Calculated properties

aqueous half-reaction [Cu(C2H7NO)(H2O)4]²⁺ + e⁻ ⇌ [Cu(C2H7NO)(H2O)2]⁺ + 2 H2O, ligand, in any protonation state: ethanolamine
functional: ωB97M-V/C-PCM//B3LYP-D4 with no outer waters and a literature proton hydration energy
remark: the same calculation in ωB97M-V/SMD missed its lab check
standard reduction potential vs SHE: 0.62 V

aqueous half-reaction [MoF3(OH)(H2O)2] + H⁺ + e⁻ ⇌ [MoF3(H2O)3]
functional: r2SCAN-D4/SMD//B3LYP-D4 with 12 explicit outer waters
remark: the method's mean absolute error on like measurements is 0.30 V
standard reduction potential vs SHE: 0.03 V

aqueous half-reaction [MoO2Cl(OH)2]²⁻ + H2O + H⁺ + e⁻ ⇌ [MoCl(OH)5]²⁻
functional: LC-ωPBE-D3(BJ)/SMD//B3LYP-D4 with no outer waters
remark: the same calculation in ωB97M-V/SMD missed its lab check; the method's mean absolute error on like measurements is 0.44 V
standard reduction potential vs SHE: -0.13 V

aqueous half-reaction [Cu(C4H4O6)(H2O)3] + e⁻ ⇌ [Cu(C4H4O6)(H2O)2]⁻ + H2O, ligand, in any protonation state: L-tartrate
functional: r2SCAN-D4/SMD//B3LYP-D4 with no outer waters and a literature proton hydration energy
remark: the same calculation in ωB97M-V/SMD missed its lab check; the method's mean absolute error on like measurements is 0.26 V
standard reduction potential vs SHE: -0.18 V